According to r2SCAN with HSE06 band edges, a substitutional Mo impurity at the vanadium site in aluminum vanadate (AlVO4) (space group I-4) (remark: further charges may be stable) has a (0/+) CTL above the VBM of 3.74 eV and a (0/+) CTL below the CBM of 1.28 eV. At the r2SCAN+U+rVV10 level, CrH2Br6 (space group C2/c) shows an energy separation to the next valence band of the same spin of 0.00 eV. According to r2SCAN, MnAl2Se2S2 (space group C2) has a u_rms(Mn) along a at 298 K of 0.107 Å, a b-axis RMS displacement of Mn at 298 K of 0.128 Å, a 298 K rms displacement ⟨u_c²⟩^(1/2) of manganese atoms of 0.113 Å, a u_rms(Al) along a at 298 K of 0.100 Å, a b-axis RMS displacement of Al at 298 K of 0.098 Å and a 298 K rms displacement ⟨u_c²⟩^(1/2) of aluminum atoms of 0.102 Å. According to r2SCAN with HSE06 band edges, a substitutional Pb impurity at the Bi site in BiMg2O2(PO4) (space group Pnma) (in the growth that favours it most) has a midgap formation energy of 0.21 eV. According to r2SCAN, CoRh4Ir4 (space group I4/mmm) has an electric field gradient asymmetry η at the rhodium nucleus of 0.49. According to r2SCAN, MgIrIn intermetallic (space group Fddd) has a principal EFG component Vzz at the Ir site of -32.7 ×10²¹ V/m² and an electric field gradient asymmetry η at the iridium nucleus of 0.39. At the r2SCAN level, sodium gold oxide (Na3AuO2) (space group P42/mnm) shows a principal EFG component Vzz at the Au site of -54.4 ×10²¹ V/m², an electric field gradient asymmetry η at the gold nucleus of 0.05, a magnitude of the Au quadrupole coupling constant of 720 MHz and a highest NQR transition frequency for Au of 360 MHz. At the r2SCAN level, Sc3Ni2Ir intermetallic (space group P4/mmm) shows a principal EFG component Vzz at the Ir site of 5.83 ×10²¹ V/m², an electric field gradient asymmetry η at the iridium nucleus of 0.00, a magnitude of the Ir quadrupole coupling constant of 115 MHz and a highest NQR transition frequency for Ir of 57.5 MHz. At the r2SCAN level, RbMnOSe (space group Pmmn) shows a Rb 4p PDOS per atom integrated over occupied states of 6.0, an occupied Rb 4p band center relative to the Fermi level of -11.90 eV, a Mn 3d PDOS per atom integrated over occupied states of 5.2, an occupied Mn 3d band center relative to the Fermi level of -3.33 eV, an O 2p PDOS per atom integrated over occupied states of 5.2 and an occupied O 2p band center relative to the Fermi level of -4.75 eV. At the r2SCAN level, sodium palladium iridium fluoride (Na2PdIrF8) (space group P-1) shows an absolute local spin moment on Ir including SOC of 0.31 μ_B and a net spin magnetic moment including spin–orbit interaction of 0.61 μB per formula unit. At the r2SCAN+U level, Dy2Co(SO4)2(TeO3)2 (space group P-1) (at 300 K) shows a four-phonon scattering as a percentage of all scattering of heat-carrying phonons of 8 and a coherences' conductivity κC as a percentage of total lattice thermal conductivity of 12. At the r2SCAN level, ordered Zr0.75Ti0.25Zn (space group P4/mmm) (remark: The state that began with all its spins parallel has lost its moments, and lies 1.2 meV per spin above this order in r2SCAN, which is far less than parallel spins do in the model. So its spins don't follow the model, and none of these values can be relied on) shows an antiferromagnetic transition temperature of 31 K, a mean-field ordering temperature of 62 K and a paramagnetic Curie temperature θp of -102 K.